{"compound": "bare zinc-blende ZnS(110)", "system": "etch step CF3I(g) → CF3 (on 1 S) + I (on 1 Zn) (CF3I breaking its C-I bond), 1.22 nm² cell", "method": "rev-vdW-DF2//r2SCAN+rVV10", "remark": "not checked against measurements", "adsorption energy E_ads prior to reaction, with negative values for exothermic adsorption [eV]": -0.49, "reaction energy relative to the separated reactants [eV]": -0.82}
{"compound": "α-cristobalite SiO2(101) with a single-silanol density of 4.9 nm⁻²", "system": "reaction O-H* + AlMe2Cl → O-AlMe2* + HCl (first ligand exchange), 1.63 nm² surface cell", "method": "RPBE//r2SCAN+rVV10", "remark": "not checked against measurements", "binding energy of the reactant to the surface (negative if bound) [eV]": -0.51, "E(separated products) − E(separated reactants) [eV]": -0.10, "relative energy of the adsorbed product state before desorption (separated reactants = 0) [eV]": -0.16, "energy of desorption of the volatile reaction product [eV]": 0.05}
{"compound": "2×1-reconstructed Si(100) surface with each dimer atom capped by a single hydrogen atom", "system": "reaction Si-H* + BEt3 → Si-BEt2* + C2H6 (ligand exchange on a hydrogen-ended surface), 1.18 nm² surface cell", "method": "r2SCAN+rVV10", "remark": "not checked against measurements", "binding energy of the reactant to the surface (negative if bound) [eV]": -0.47, "E(separated products) − E(separated reactants) [eV]": -0.29, "energy of reaction ΔEr at the most favourable site studied (reactants and products both separated) [eV]": -0.35, "relative energy of the adsorbed product state before desorption (separated reactants = 0) [eV]": -0.48, "energy of desorption of the volatile reaction product [eV]": 0.19}
{"compound": "H-covered Ge(100)-(2×1) at 1 ML (one H per dimer atom)", "system": "reaction Ge-H* + AlCl3 → Ge-AlCl2* + HCl (ligand exchange on a hydrogen-ended surface), surface cell area 1.28 nm²", "method": "RPBE//r2SCAN+rVV10", "remark": "not checked against measurements", "E_ads of the unreacted molecule (negative = bound) [eV]": 0.05}
{"compound": "Si0.5Ge0.5(100)(2×1) with two F per dimer (one on each atom)", "system": "etch step F2(g) → F (on a further Ge) + F (on the site's neighbour Si and a further Ge), with the surface's Si-Ge parted (the first reaction of F2 near the Si-Si back bond of (*Si)2SiF2; once the site has reacted with 1 F2), near the site: one Si that starts bonded to Si at 2.33, Ge at 2.39, Ge at 2.39 and Ge at 2.40 Å, 1.22 nm² cell", "method": "RPBE//r2SCAN+rVV10", "remark": "not checked against measurements; one random arrangement of the alloy", "adsorption energy ΔE_ads of the unreacted species (more negative = more strongly bound) [eV]": 0.22, "product energy relative to the separated reactants [eV]": -4.06}
{"compound": "OH/NH-terminated β-Si3N4(0001) (6.0 OH/nm², 6.0 NH/nm²)", "system": "etch step (*N)SiF3 + HCl(g) → *NH + SiClF3(g) (HCl breaking the last Si-N back bond; once the site has reacted with 2 HF), 1.50 nm² supercell", "method": "RPBE//r2SCAN+rVV10", "remark": "not checked against measurements; a proton is already shared or passed in the adsorbed state; other bonds change too; the reference surface relaxed to a lower form; the surface is metastable, as it has a lower form", "adsorption energy ΔE_ads of the unreacted species (more negative = more strongly bound) [eV]": -0.19}
{"compound": "otherwise clean GaP(110)", "system": "reaction H2(g) + CH3* → H* + CH4(g) (exchange with a surface group; the molecule's H atom bonds to the surface group's C atom, and the rest of the molecule stays on the surface) at a surface Ga atom, a neighbouring P bears H, 1.25 nm² cell", "method": "r2SCAN+rVV10", "remark": "not checked against measurements; a state may be no true minimum", "binding energy of the reactant to the surface (negative if bound) [eV]": -0.10}
{"compound": "hydroxylated wurtzite ZnO(0001), with 5.6 bridging OH per nm²", "system": "reaction O-ZnEt* + H2O2 → O-Zn(OEt)* + H2O (oxidant's insertion; following O-H* + ZnEt2 → O-ZnEt* + C2H6; the grafted Zn is bonded to one O and one OH of the surface), 1.08 nm² cell", "method": "r2SCAN+rVV10", "remark": "not checked against measurements; the polar slab has an unscreened field", "E_ads of the unreacted molecule (negative = bound) [eV]": -1.61}
{"compound": "H-covered Ge(001)-2×1", "system": "reaction Ga(CH3)3(g) + H* → Ga(CH3)2* + CH4(g) (exchange with a surface group; the two bonds swap partners) at a surface Sn atom next to Ge, 2.56 nm² cell", "method": "r2SCAN+rVV10", "remark": "not checked against measurements", "E_ads of the unreacted molecule (negative = bound) [eV]": -0.56, "energy of reaction between isolated reactants and isolated products [eV]": -1.28, "energy change from separated reactants to products still adsorbed on the surface [eV]": -1.43, "desorption energy of the volatile product [eV]": 0.15}
{"compound": "amorphous Al2O3 with 7.2 F per nm²", "system": "ligand transfer F* + HCOOH → HCOO* + HF, which hands HCOO to a top Al atom (originally bonded to 2 O and 2 F), 1.11 nm² cell", "method": "HSE06-D3(BJ)//r2SCAN+rVV10", "remark": "not checked against measurements; one patch of a glass that a learned potential made; the surface is metastable, as it has a lower form", "adsorption energy E_ads prior to reaction, with negative values for exothermic adsorption [eV]": -1.00, "energy of reaction from isolated reactants to desorbed products, with the surface in its most stable structure found [eV]": -0.33}
{"compound": "clean GaAs(001)-c(4×4)α", "system": "reaction In(CH3)3(g) → In(CH3)2* + CH3* (dissociative adsorption; In(CH3)2 goes to the As atom and CH3 to the Ga atom) at the two atoms of one dimer (bare Ga and bare As), the dimer is the middle one of its block, 1.28 nm² cell", "method": "r2SCAN+rVV10", "remark": "not checked against measurements", "E_ads of the unreacted molecule (negative = bound) [eV]": -0.59}
{"compound": "bare anatase TiO2(001)", "system": "etch step CH2F2(g) → CH2 (on 2 O) + 2 F (each on 1 Ti), with the surface's Ti-O and Ti-O parted (CH2F2 breaking its C-F bond), 1.28 nm² cell", "method": "ωB97M-V//r2SCAN+rVV10", "remark": "not checked against measurements; the surface is metastable, as it has a lower form", "adsorption energy E_ads prior to reaction, with negative values for exothermic adsorption [eV]": -0.70, "reaction energy relative to the separated reactants [eV]": -4.29}
{"compound": "fluorinated In2O3(111) surface of the bixbyite phase at a F coverage of 3.4 nm⁻²", "system": "ligand transfer F* + HI → I* + HF, which hands I to a top In atom (originally bonded to 3 O and 3 F), surface unit cell of 1.78 nm²", "method": "rev-vdW-DF2//r2SCAN+rVV10", "remark": "not checked against measurements; the reagent may bind far more strongly at the surface's O", "adsorption energy E_ads prior to reaction, with negative values for exothermic adsorption [eV]": -0.25}
{"compound": "clean silver (111) surface", "system": "reaction CoCp(CO)2 → Co(C5H5)(CO)* + CO* (dissociative adsorption), surface cell area 1.15 nm²", "method": "rev-vdW-DF2//r2SCAN+rVV10", "remark": "not checked against measurements", "E_ads of the unreacted molecule (negative = bound) [eV]": -0.52, "reaction energy from separated reactants to product [eV]": 0.13, "reaction energy ΔE, separated reactants → product, at the most favorable site found [eV]": 0.06}
{"compound": "3C-SiC(001)-2×1 with H on all other surface sites", "system": "reaction SiCl3CH3(g) → SiCl2CH3* + Cl* (dissociative adsorption) at the two atoms of one dimer (bare Si and bare Si), surface cell area 1.52 nm²", "method": "RPBE//r2SCAN+rVV10", "remark": "not checked against measurements", "E_ads of the unreacted molecule (negative = bound) [eV]": 0.32, "reaction energy from separated reactants to product [eV]": -1.36}
{"compound": "clean rhodium (111) surface", "system": "reaction TaCl5 → TaCl4* + Cl* (dissociative adsorption), surface cell area 0.99 nm²", "method": "rev-vdW-DF2//r2SCAN+rVV10", "remark": "not checked against measurements; its electronic state is in doubt; r2SCAN+rVV10's magnetism here may be an artefact", "E_ads of the unreacted molecule (negative = bound) [eV]": -2.91, "reaction energy from separated reactants to product [eV]": -3.27, "reaction energy ΔE, separated reactants → product, at the most favorable site found [eV]": -3.35}
{"compound": "bare MgO film surface, (100) orientation", "system": "reaction H2O → OH* + H* (dissociative adsorption), surface cell area 1.41 nm²", "method": "HSE06-D3(BJ)//r2SCAN+rVV10", "remark": "not checked against measurements", "E_ads of the unreacted molecule (negative = bound) [eV]": -0.63}
{"compound": "otherwise uncovered (10-10) surface of AlN", "system": "reaction SiH4(g) + NH2* → NH(SiH3)* + H2(g) (exchange with a surface group; the two bonds swap partners) at a surface Al atom, neighbouring N site occupied by H, cell area 1.23 nm²", "method": "r2SCAN+rVV10", "remark": "not checked against measurements", "E_ads of the unreacted molecule (negative = bound) [eV]": -0.67}
{"compound": "H-covered 2×2 GaN(0001) with adsorbed N adatoms", "system": "reaction SiH2Cl2(g) + H* → SiH2Cl* + HCl(g) (exchange with a surface group; the molecule's Cl atom bonds to the surface group's H atom, and the rest of the molecule stays on the surface) at a surface N adatom, surface cell area 1.05 nm²", "method": "RPBE//r2SCAN+rVV10", "remark": "not checked against measurements", "E_ads of the unreacted molecule (negative = bound) [eV]": 0.28, "energy of reaction between isolated reactants and isolated products [eV]": 0.52, "energy change from separated reactants to products still adsorbed on the surface [eV]": 0.58, "desorption energy of the volatile product [eV]": -0.06}
{"compound": "Ge(001)-(2×1):H surface, apart from the reacting sites", "system": "reaction Si2H6(g) → SiH3* + SiH3* (dissociative adsorption; SiH3 goes to the Ge atom and SiH3 to the Ga atom) at the two atoms of one dimer (bare Ge and bare Ga), surface cell area 2.56 nm²", "method": "RPBE//r2SCAN+rVV10", "remark": "not checked against measurements", "E_ads of the unreacted molecule (negative = bound) [eV]": 0.16, "reaction energy from separated reactants to product [eV]": -0.67}